At the r2SCAN+rVV10 level, a Pt atom (bonded to 8 C) of gaseous trimethyl(methylcyclopentadienyl)platinum (Pt(MeCp)Me3) (isolated molecule) shows a length of the shortest platinum–carbon bond of 2.06 Å and a longest Pt–C bond of 2.35 Å.